{"formula": "GaEt3 adsorbed on fluorinated bixbyite In2O3(111), with 3.4 bridging F per nm²", "case": "coverage 0.56 per nm², reacted: split into GaC4H10 (on F and O) and C2H5 (on O), 1 Ga-C bond opened", "xc": "rev-vdW-DF2//r2SCAN+rVV10", "remark": "not checked against measurements; electrons probably enter the slab's conduction band, so it's sensitive to the cell and method; other products may be lower", "reactive adsorption energy from the gas (negative if exothermic) [eV]": -2.45}
{"formula": "SiH3Cl adsorbed on bare monoclinic HfO2(-111)", "case": "coverage 0.76 per nm², reacted: split into SiH3 (on O) and Cl (on Hf), 1 Si-Cl bond opened", "xc": "r2SCAN+rVV10", "remark": "not checked against measurements; other products may be lower", "reactive adsorption energy from the gas (negative if exothermic) [eV]": -2.39}
{"formula": "F2 adsorbed on the clean GaN(10-10) surface", "case": "coverage 1.01 per nm², reacted: split into 2 × F (on Ga), 1 F-F bond opened", "xc": "r2SCAN+rVV10", "remark": "not checked against measurements", "reactive adsorption energy from the gas (negative if exothermic) [eV]": -5.94}
{"formula": "atomic N adsorbed on β-Si3N4(10-10) with 4.5 NH2 and 4.5 NH per nm²", "case": "coverage 0.76 per nm², reacted: N2H2 (with NH2 from the surface, on Si)", "xc": "RPBE-D3//r2SCAN+rVV10", "remark": "not checked against measurements; other products may be lower", "reactive adsorption energy from the gas (negative if exothermic) [eV]": -2.71}
{"formula": "Cl2 adsorbed on the clean In0.5Ga0.5As(110) surface", "case": "coverage 0.69 per nm², reacted: split into Cl (on In) and Cl (on As), 1 Cl-Cl bond opened", "xc": "RPBE-D3//r2SCAN+rVV10", "remark": "the same calculation in r2SCAN+rVV10 missed its lab check; the alloy is an ordered stand-in; other products may be lower", "reactive adsorption energy from the gas (negative if exothermic) [eV]": -3.13}
{"formula": "B2H6 adsorbed on fluorinated bixbyite Y2O3(111) with 3.1 bridging F per nm²", "case": "coverage 0.52 per nm², reacted: 1 of its B on 1 O and 1 Y, 1 of its B on 1 Y, 2 of its H on 1 Y, rearranged, and in the adsorbate 1 B-H bond opened", "xc": "RPBE-D3//r2SCAN+rVV10", "remark": "not checked against measurements; other products may be lower", "reactive adsorption energy from the gas (negative if exothermic) [eV]": -1.61}
{"formula": "Ti(OiPr)4 adsorbed on fluorinated rutile TiO2(110), with 5.2 terminal F and 5.2 bridging F per nm²", "case": "coverage 0.65 per nm², reacted: split into TiC9H21O3 (on F) and C3H7O (on Ti), 1 Ti-O bond opened", "xc": "ωB97M-V//r2SCAN+rVV10", "remark": "not checked against measurements; depends on the slab's thickness; the surface is metastable, as it has a lower form; other products may be lower", "reactive adsorption energy from the gas (negative if exothermic) [eV]": -1.79}
{"formula": "hydroxylated β-Ga2O3(010) (5.8 terminal + 5.8 bridging OH per nm²) with adsorbed SiH2I2", "case": "coverage 0.73 per nm², reacted: split into SiH2I (on O) and I (on Ga), 1 I-Si bond opened", "xc": "RPBE-D3//r2SCAN+rVV10", "remark": "not checked against measurements; other products may be lower", "reactive adsorption energy from the gas (negative if exothermic) [eV]": -1.57}
{"formula": "NH2 adsorbed on α-cristobalite SiO2(101) with 4.9 Cl per nm²", "case": "coverage 0.61 per nm², reacted: its N on 1 Si, Cl came loose from the slab, and in the surface 1 Si-Cl bond opened", "xc": "rev-vdW-DF2//r2SCAN+rVV10", "remark": "not checked against measurements; other products may be lower", "reactive adsorption energy from the gas (negative if exothermic) [eV]": -0.94}
{"formula": "ZrCp(NMe2)3 adsorbed on bare θ-TaN(0001), ending in Ta", "case": "coverage 1.12 per nm², reacted: split into ZrC11H22N3 (on Ta) and H (on Ta), 4 Zr-C and 2 C-H bonds opened and 1 Zr-H bond formed", "xc": "r2SCAN+rVV10", "remark": "this method missed its lab check; the surface is metastable, as it has a lower form; other products may be lower", "reactive adsorption energy from the gas (negative if exothermic) [eV]": -7.09}
{"formula": "acetic acid adsorbed on Pt(111), with a quarter layer of O in fcc hollows (2×2)", "case": "coverage 0.94 per nm², reacted: split into C2H3O (on O and Pt) and OH (on Pt), 1 C-O bond opened", "xc": "rev-vdW-DF2", "remark": "not checked against measurements; other products may be lower", "reactive adsorption energy from the gas (negative if exothermic) [eV]": -0.68}
{"formula": "AlMe2(OiPr) adsorbed on Ge(100)-(2×1), with one Cl on each dimer atom", "case": "coverage 0.78 per nm², reacted: AlC5H13OCl (with Cl from the surface, on Ge)", "xc": "rev-vdW-DF2//r2SCAN+rVV10", "remark": "not checked against measurements; counts from the monomer, though the vapour can be largely dimers; other products may be lower", "reactive adsorption energy from the gas (negative if exothermic) [eV]": -0.75}